Formula; Space group; System; Method; Remark; Energy relative to the zinc blende structure [meV/atom]
15R-carborundum; -; -; PBE+D3(BJ); doubtful: it includes the strain energy of another functional's geometry; -0.46
wurtzite boron monophosphide; -; -; PBEsol; -; 9.61
wurtzite mercury(II) sulfide; -; -; PBE; doubtful: it includes the strain energy of another functional's geometry; 3.01
wurtzite zinc monosulfide; -; from an initial WZ structure; PET-MAD-S 1.6 (machine-learned potential); -; 3.08
2H-zinc monoselenide; -; -; MACE-MPA-0 (machine-learned potential); -; 1.31
BN; P63/mmc; -; rev-vdW-DF2; -; 1770